compound, space group, theory, g(E_F) [per eV per atom]
Sr12Fe8O27, P-1, r2SCAN+U, 0.081